| Formula | Symmetry | Theory | Remark | Formation energy [eV per atom] |
|---|---|---|---|---|
| Al5Ga3P4As4 | Cm | HSE | - | -0.36 |
| Ti4Pt2Si3Ge | Amm2 | LAK | doubtful: it includes the strain energy of another functional's geometry | -0.81 |
| PbSnTe2 | Amm2 | rev-vdW-DF2 | - | -0.31 |
| ordered Hf0.25Zr0.75Co | Pmmm | GGA-PBEsol | - | -0.33 |
| CuIn2AlO5 | P3m1 | DFT-LDA | doubtful: it includes the strain energy of another functional's geometry | -1.79 |
| Ba4SbTe2I | I4/mmm | r2SCAN+rVV10 | doubtful: it includes the strain energy of another functional's geometry | -1.93 |
| BaSrSc4O8 | P1 | HSE | doubtful: it includes the strain energy of another functional's geometry | -3.34 |
| Ag4SnBi | F-43m | GGA-PBEsol | - | 0.03 |
| AlSiTe3 | C2/m | r²SCAN | doubtful: it includes the strain energy of another functional's geometry | -0.33 |
| Rh3NiGa2 | P-3m1 | GGA-PBEsol | - | -0.49 |
| CsRbIrCl4Br2 | I-4m2 | r²SCAN | - | -1.40 |
| TiMnIrNi | P42/mmc | r2SCAN+rVV10 | - | -0.58 |
| TaVAl6 | Cmmm | r²SCAN | - | -0.35 |
| Ta3SnC | Cmcm | r²SCAN | - | -0.33 |
| IrSi2 | Fm-3m | LAK | - | -0.48 |
| Mg3MoO6 | C2/m | HSE | - | -2.42 |